Calculations on HoZnIn (P63/mmc) with DFT (r2SCAN) yield a reflectivity for light of wavelength 450 nm of 44 %, a reflectivity for light of wavelength 550 nm of 42 %, a reflectivity for light of wavelength 633 nm of 49 % and a reflectivity for light of wavelength 650 nm of 51 %.